Simulation summary

crystal; case; theory; remark; result
amorphous SiO2 surface with an OH density of 4.1 nm⁻²; "reaction O-[C4H12NSi]* + MoO2Br2 → O-MoOBr2(O[C4H12NSi])* at a full inhibitor layer of bis(dimethylamino)dimethylsilane (bound by SiMe2(NMe2)2 + H* → SiC4H12N* + C2H7N; 2.1 per nm²), less one molecule per cell,, in-plane cell area 1.45 nm²"; rev-vdW-DF2//r2SCAN+rVV10; "not checked against measurements; an unconfirmed saddle; one patch of a glass that a learned potential made; the reference layer relaxed to a lower form; the slab has a lower form"; "transition-state energy (relative to the separated reactants) 1.08 eV; activation barrier (from the adsorbed state) 1.70 eV"
amorphous Al2O3 surface with an OH density of 7.2 nm⁻²; "reaction O-H* + Mo(MeCp)(CO)2(NO) → O-Mo(CO)2(NO)* + MeCpH (Mo(MeCp)(CO)2(NO) = dicarbonyl(methylcyclopentadienyl)(nitrosyl)molybdenum) at a full inhibitor layer of (dimethylamino)trimethylsilane (bound by SiMe3(NMe2) + H* → SiC3H9* + C2H7N; 2.7 per nm²), less one molecule per cell,, in-plane cell area 1.11 nm²"; ωB97M-V//r2SCAN+rVV10; "not checked against measurements; an unconfirmed saddle; one patch of a glass that a learned potential made; the slab has a lower form"; "transition-state energy (relative to the separated reactants) 1.08 eV; activation barrier (from the adsorbed state) 2.15 eV; shift of the transition-state energy by the inhibitor (inhibited less uninhibited surface, each at its best site) 0.46 eV"
amorphous Si3N4 with 4.3 NH2 and 4.3 NH per nm²; "reaction [C2H3O2]* + HfCpCl3 → Cl* + [C2H3O2]Hf(C5H5)Cl2 (HfCpCl3 = trichloro(cyclopentadienyl)hafnium) at a full inhibitor layer of acetic acid (bound by AcOH + NH2* → C2H3O2* + NH3; 4.3 per nm²), 1.16 nm² cell"; HSE06-D3(BJ)//r2SCAN+rVV10; "not checked against measurements; from a constrained structure, not a true saddle; its edge-sharing tetrahedra may be unusually reactive; one patch of a glass that a learned potential made; the slab has a lower form; the true top may be higher"; "transition-state energy (relative to the separated reactants) 0.34 eV; activation barrier (from the adsorbed state) 1.37 eV"
Ru (0001), bare; "reaction Hf(OtBu)4 → Hf(OtBu)3* + OtBu* (Hf(OtBu)4 = tetrakis(tert-butoxo)hafnium) at a full inhibitor layer of butylphosphonic acid (bound by BuPO3H2 → PC4H10O3* + ½ H2; 5.7 per nm²), in-plane cell area 1.57 nm²"; optB88-vdW//r2SCAN+rVV10; "not checked against measurements; a surface atom is drawn up, over an unknown barrier; from a constrained structure, not a true saddle; the reference layer relaxed to a lower form"; "transition-state energy (relative to the separated reactants) 5.83 eV; activation barrier (from the adsorbed state) 6.93 eV; shift of the transition-state energy by the inhibitor (inhibited less uninhibited surface, each at its best site) 7.76 eV"
W (110), bare; "reaction Hf(MeCp)2Me(OMe) → C14H19HfO* + H* (by C-H scission; Hf(MeCp)2Me(OMe) = methoxo(methyl)bis(methylcyclopentadienyl)hafnium) at a full inhibitor layer of butanal (bound by butanal → C4H7O* + ½ H2; 4.0 per nm²), less one molecule per cell,, in-plane cell area 1.48 nm²"; r2SCAN+rVV10; not checked against measurements; "transition-state energy (relative to the separated reactants) 0.09 eV; activation barrier (from the adsorbed state) 1.22 eV; shift of the transition-state energy by the inhibitor (inhibited less uninhibited surface, each at its best site) 3.03 eV; reaction energy (from the separated reactants to the adsorbed products) -0.64 eV"